r2SCAN run on RaRhCuH₆ in Cmcm finished: mass per unit volume = 6.22 g cm⁻³, formation energy ΔEcp relative to the most competing phases = 19 meV/atom, energy of cohesion = 3.09 eV per atom
r2SCAN+U+rVV10 run on CoInF₇ in C2/c finished: mass per unit volume = 4.25 g cm⁻³, formation energy ΔEcp relative to the most competing phases = 46 meV/atom
PBEsol run on HfCoPd₂ in P4/mmm finished: mass per unit volume = 12.90 g cm⁻³, formation energy ΔEcp relative to the most competing phases = 109 meV/atom, density of states at the Fermi energy = 0.64 per eV per atom
r2SCAN run on ZrTiMn₂Ge₂ in Amm2 finished: mass per unit volume = 6.71 g cm⁻³, formation energy ΔEcp relative to the most competing phases = 13 meV/atom, energy of cohesion = 4.73 eV per atom, density of states at the Fermi energy = 0.38 per eV per atom
r2SCAN+rVV10 run on NdMgTe3 in Pbcm, no spin finished: mass per unit volume = 6.25 g cm⁻³, density of states at the Fermi energy = 0.103 per eV per atom
r2SCAN+U+rVV10 run on chromium pentafluoride (CrF₅) in Pbcm finished: mass per unit volume = 3.16 g cm⁻³, formation energy ΔEcp relative to the most competing phases = -29 meV/atom
r2SCAN run on LaSc3InN5 in P-3 finished: mass per unit volume = 5.57 g cm⁻³, formation energy ΔEcp relative to the most competing phases = 98 meV/atom, energy of cohesion = 5.77 eV per atom
r2SCAN+rVV10 run on CuCoCr2Te6 in I41/amd finished: mass per unit volume = 6.78 g cm⁻³, formation energy ΔEcp relative to the most competing phases = 47 meV/atom, energy of cohesion = 3.45 eV per atom, density of states at the Fermi energy = 0.36 per eV per atom
r2SCAN run on Ba₃La₂V₅O₁₅ in P4/mmm finished: mass per unit volume = 6.50 g cm⁻³, formation energy ΔEcp relative to the most competing phases = 16 meV/atom, energy of cohesion = 6.32 eV per atom, density of states at the Fermi energy = 0.28 per eV per atom
r2SCAN run on InZr2TiN5 in Cm finished: mass per unit volume = 5.26 g cm⁻³, formation energy ΔEcp relative to the most competing phases = 88 meV/atom, energy of cohesion = 6.02 eV per atom, density of states at the Fermi energy = 0.15 per eV per atom
r2SCAN run on In2WN4 in P4122 finished: mass per unit volume = 8.51 g cm⁻³, formation energy ΔEcp relative to the most competing phases = 165 meV/atom, energy of cohesion = 4.65 eV per atom
r2SCAN run on In₄B in C2/m finished: mass per unit volume = 6.97 g cm⁻³, energy of cohesion = 3.10 eV per atom, density of states at the Fermi energy = 0.36 per eV per atom